Within TASK on r²SCAN+rVV10 geometries, the Mo(110)/w-Al₀.₆₇Sc₀.₃₃N(0001)/Mo(110) capacitor in short circuit (8 cation planes thick, ordered alloy with zigzag chains of the rarer cation, bcc Mo strained to fit the film, single domain, with Y in place of all the outermost cations at its top interface, polarized away from the top interface) (remark: not checked against measurements; carriers spilled into the film in r2SCAN+rVV10, so barriers and fields reflect a pinned band edge, not the interface) is found to have an out-of-plane electric field in the film (negative if it opposes the polarization) of 13.1 MV/cm.